First-principles data

Ba2Sr3Sb4 in P21/c, #14, (1 0 0) slab, Sb-terminated, with Ba beneath, from the bulk band edges by r²SCAN+rVV10 => valence band maximum below the vacuum level 4.54 eV
Ag2HgSnTe3S in Cm, #8, (1 1 -1) slab, Ag-terminated, with Te beneath, from the bulk band edges by HSE => valence band maximum below the vacuum level 5.56 eV
magnesium aluminate in Cmcm, #63, (1 0 0) slab, MgAl2O4-terminated, with MgAl2O4 beneath, from the bulk band edges by r²SCAN => valence band maximum below the vacuum level 6.57 eV
CoCr2Se4 in C2/m, #12, (2 0 -1) slab, Se-terminated, with Cr beneath, from the bulk band edges by r²SCAN => valence band maximum below the vacuum level 5.42 eV
Sr2ZnN2 in I4/mmm, (110) surface, ending in Sr2ZnN2 over Sr2ZnN2, from the bulk band edges by HSE => valence band maximum below the vacuum level 3.62 eV
Bi2GeS4 in R-3m, (0001) surface, ending in S over Bi, from the bulk band edges by r²SCAN+rVV10 => valence band maximum below the vacuum level 6.06 eV
51R-silicon carbide in R3m, #160, (01-12) slab, terminated by C (out of Si3C3), with SiC (out of Si5C5), Si2C2 (out of Si3C3), a half-occupied layer of Si2C2 and Si2C2 beneath, from the bulk band edges by HSE => valence band maximum below the vacuum level 6.29 eV [experiment: SiC (cubic, F-43m): ionisation energy 7 eV (photoemission threshold)]
In6MoO12 in R-3, #148, (0001) slab, terminated by 3 O, with 3 O and 3 In beneath, from the bulk band edges by r²SCAN => valence band maximum below the vacuum level 7.26 eV